First-principles data

orthorhombic H5P2Pd12 (Pmm2) / r2SCAN meta-GGA / calculated density 10.02 g/cm3 / energy relative to competing phases 24 meV atom⁻¹ / cohesive energy (E_coh) 3.81 eV/atom / density of states at the Fermi energy 0.29 per eV per atom
Ga4Sb3Se4 (P312) / r2SCAN+rVV10 / calculated density 4.93 g/cm3 / cohesive energy (E_coh) 3.29 eV/atom
rhombohedral As2S2Sn (R-3m) / r2SCAN+rVV10 / calculated density 4.61 g/cm3 / energy relative to competing phases 3 meV atom⁻¹ / cohesive energy (E_coh) 3.46 eV/atom
rhombohedral B11Mg6N2 (R-3m) / r2SCAN meta-GGA / calculated density 2.58 g/cm3 / energy relative to competing phases 128 meV atom⁻¹ / cohesive energy (E_coh) 4.92 eV/atom / density of states at the Fermi energy 0.26 per eV per atom
tetragonal NdPbZn3 (I4mm) / DFT (PBEsol) / calculated density 8.79 g/cm3 / density of states at the Fermi energy 0.22 per eV per atom
KNaHCl (R3m) / r2SCAN meta-GGA / calculated density 1.81 g/cm3 / energy relative to competing phases 85 meV atom⁻¹ / cohesive energy (E_coh) 2.57 eV/atom
monoclinic BiCl4Na (P21/c) / r2SCAN meta-GGA / calculated density 3.61 g/cm3 / energy relative to competing phases 22 meV atom⁻¹ / cohesive energy (E_coh) 2.86 eV/atom
rhombohedral InS2Y (R-3m) / r2SCAN+rVV10 / calculated density 4.39 g/cm3 / energy relative to competing phases 65 meV atom⁻¹ / cohesive energy (E_coh) 4.91 eV/atom
tetragonal AlRh4Sc3 (P4/nmm) / r2SCAN meta-GGA / calculated density 7.61 g/cm3 / energy relative to competing phases 19 meV atom⁻¹ / cohesive energy (E_coh) 5.78 eV/atom / density of states at the Fermi energy 0.23 per eV per atom
AlAsO4 (I41md) / r2SCAN meta-GGA / calculated density 5.12 g/cm3 / energy relative to competing phases 22 meV atom⁻¹ / cohesive energy (E_coh) 5.12 eV/atom; vs experiment: AlAsO4 (trigonal, P3121): density = 3.36 g/cm³ (293 K, X-ray density)
orthorhombic NTiZr (Pmmn) / r2SCAN meta-GGA / calculated density 5.86 g/cm3 / energy relative to competing phases 73 meV atom⁻¹ / cohesive energy (E_coh) 6.40 eV/atom / density of states at the Fermi energy 0.61 per eV per atom
Be2SiO4 (I-4) / r2SCAN meta-GGA / calculated density 3.06 g/cm3 / energy relative to competing phases 109 meV atom⁻¹ / cohesive energy (E_coh) 6.26 eV/atom; vs experiment: Be2SiO4 (phenakite, R-3): density = 2.98 g/cm³ (measured specific gravity)
monoclinic B16Dy4Mn3V (Pm) / r2SCAN meta-GGA / calculated density 7.42 g/cm3 / energy relative to competing phases -6 meV atom⁻¹ / density of states at the Fermi energy 0.19 per eV per atom
NdTiTaO6 (Pc) / r2SCANh / calculated density 7.04 g/cm3 / energy relative to competing phases 19 meV atom⁻¹
orthorhombic AlS (Pnma) / r2SCAN meta-GGA / calculated density 2.18 g/cm3 / energy relative to competing phases 44 meV atom⁻¹ / cohesive energy (E_coh) 4.27 eV/atom
orthorhombic Be3MgO4 (Pmn21) / r2SCAN meta-GGA / calculated density 3.03 g/cm3 / energy relative to competing phases 77 meV atom⁻¹ / cohesive energy (E_coh) 5.96 eV/atom